When a V_Ge[0] center in FeNi2GeO6 [R3, rhombohedral] (40-atom simulation cell) is calculated with r2SCAN meta-GGA, the mean outward relaxation of the nearest neighbours around the defect is 0.218 Å and the maximum host-atom displacement is 0.280 Å.